Computed values

## orthorhombic Si2CN4 [Aea2], substitutional Mn impurity at the Si site, dopant: Mn, 25%
DFT (r2SCAN) results
total magnetic moment per cell: 3 Bohr magnetons

## tetragonal CaWO4 [I41/a], substitutional Fe impurity at the W site, dopant: Fe, 25%
BLYP results
total magnetic moment per cell: 2 Bohr magnetons
maximum local spin moment: 1.291 Bohr magnetons

## ScAuO3 [Cmmm], neutral Sc vacancy, 30-atom cell
r2SCAN+rVV10 results
total magnetic moment per cell: 3 Bohr magnetons
maximum local spin moment: 0.459 Bohr magnetons

## monoclinic Ca5MnSe6 [C2/m], neutral Se self-interstitial, 36 atoms/cell
DFT (r2SCAN) results
total magnetic moment per cell: 15 Bohr magnetons
maximum local spin moment: 4.617 Bohr magnetons

## orthorhombic LaYO3, substitutional Ba impurity at the Y site, dopant: Ba, 12.5%
DFT (PBEsol) results
total magnetic moment per cell: 1 Bohr magnetons
maximum local spin moment: 0.167 Bohr magnetons

## orthorhombic Y2MnS4 [Cmc21], substitutional As impurity at the S site (site 4 of 4), site fraction 1/16
vdW-DF2 results
remark: not the ground state
total magnetic moment per cell: 17.08 Bohr magnetons
maximum local spin moment: 4.268 Bohr magnetons

## triclinic YMnGeO5 [P-1], neutral vacancy on the Y sublattice, 32 atoms/cell
r2SCAN+rVV10 results
total magnetic moment per cell: 1 Bohr magnetons
maximum local spin moment: 3.024 Bohr magnetons

## monoclinic CdZn5S6 [Cm], neutral vacancy on the Zn sublattice (site 4 of 5), 24 atoms/cell
DFT (r2SCAN) results
remark: doubtful: the moment doesn't fit the electron count, so bands are partly filled on this k-mesh
total magnetic moment per cell: 1.661 Bohr magnetons
maximum local spin moment: 0.320 Bohr magnetons

## trigonal Bi5SbTe9 [P3m1], substitutional Zr impurity at the Bi site (site 4 of 5), site fraction 1/15
r2SCAN+D3(BJ) results
remark: doubtful: the moment doesn't fit the electron count, so bands are partly filled on this k-mesh
total magnetic moment per cell: 0.875 Bohr magnetons
maximum local spin moment: 0.498 Bohr magnetons

## Sc3GaN4 [C2/m], neutral Ga vacancy, 32-atom cell
DFT (r2SCAN) results
remark: doubtful: the moment doesn't fit the electron count, so bands are partly filled on this k-mesh
total magnetic moment per cell: 1.419 Bohr magnetons
maximum local spin moment: 0.203 Bohr magnetons

## rhombohedral RuAgBi2O6 [R3], neutral vacancy on the Bi sublattice (site 2 of 2), 30 atoms/cell
r2SCAN+D3(BJ) results
total magnetic moment per cell: 6 Bohr magnetons
maximum local spin moment: 1.435 Bohr magnetons

## rock-salt MgSe [Fm-3m], Ni substituting for Mg, 1 in 27
DFT (PBEsol) results
total magnetic moment per cell: 2 Bohr magnetons
maximum local spin moment: 1.230 Bohr magnetons

## chalcopyrite MgSiAs2, substitutional Y impurity at the Mg site, site fraction 1/16
AM05 results
remark: doubtful
total magnetic moment per cell: 0.498 Bohr magnetons
maximum local spin moment: 0.128 Bohr magnetons

## monoclinic WO3 [P21/c], substitutional As impurity at the W site (site 2 of 2), site fraction 1/8
DFT (r2SCAN) results
remark: doubtful
total magnetic moment per cell: 0.333 Bohr magnetons
maximum local spin moment: 0.041 Bohr magnetons

## hexagonal ordered Cs0.5Rb0.5YSe2 [P-6m2], neutral vacancy on the Se sublattice (site 2 of 2), 32 atoms/cell
DFT (PBEsol) results
remark: doubtful: the moment doesn't fit the electron count, so bands are partly filled on this k-mesh
total magnetic moment per cell: 0.667 Bohr magnetons
maximum local spin moment: 0.043 Bohr magnetons

## ZnMnSiO5 [P-1], neutral O vacancy (site 5 of 5), 32-atom cell
r2SCAN+rVV10 results
remark: not the ground state
total magnetic moment per cell: 14 Bohr magnetons
maximum local spin moment: 3.358 Bohr magnetons